{"compound": "adsorbate-free Ir(111)", "system": "surface Ir atom (bonded to 9 Ir, and to Si of the adsorbate; 0.1 Å above the adsorbate-free surface's top heavy atom) beside reacted SiMeCl3 (split into CH3Cl2Si (on Ir) and Cl (on Ir)), surface coverage 0.98 nm⁻²", "method": "PBEsol ΔSCF on r2SCAN+rVV10 geometries", "remark": "its lab check passed, but had no case like this; other products may be lower", "core-level Ir 4f7/2 binding energy (from the Fermi level, calibrated to one measured line) [eV]": 60.51, "core-level Ir 4f7/2 binding-energy shift (relative to the substrate's own line) [eV]": -0.30}